DFT results

* NZnZr2 (No. 63), face: (0 1 0), rich: N: DFT-PBEsol minimum surface energy among (010) terminations at the N-rich end of the chemical potential range 1.71 J m-2, Φ of the (010) surface (lowest-energy termination, N-rich limit) 4.70 eV